| compound | system | theory | remark | σp (direct multiphonon, 300 K, q = -1) [cm²] | σp (direct multiphonon, 150 K, q = -1) [cm²] | σp (direct multiphonon, 450 K, q = -1) [cm²] | direct multiphonon rate coefficient for hole capture at T = 300 K into the defect with initial charge q = -1 [cm³/s] | local Arrhenius activation energy of the cross-section for capturing a hole at charge -1, near 300 K [eV] |
|---|---|---|---|---|---|---|---|---|
| hexagonal gallium nitride | complex formed by an Al atom occupying a Ga lattice site and a Zn atom occupying a Ga lattice site (Al_Ga–Zn_Ga), N↑ − N↓ equivalent to 1 μB at q = 0 and 0 μB at q = -1 | HSE06 + one-dimensional multiphonon theory | from an extrapolated curve; other routes probably dominate; such values missed their lab check badly, and real capture can be far faster | 5.9e-16 | 1.3e-15 | 3.5e-16 | 5.9e-09 | -0.03 |